Task: estimate the rev-vdW-DF2 on r²SCAN+rVV10 geometries result for one HF molecule on free-standing graphene with a six-atom hole (one ring) whose 6 rim atoms are replaced by O (remark: r2SCAN+rVV10 missed its lab check on the few such cases measured; partly strain, at r2SCAN+rVV10's lattice constant).
Answer: barrier to pass through the sheet from its physisorption well 0.18 eV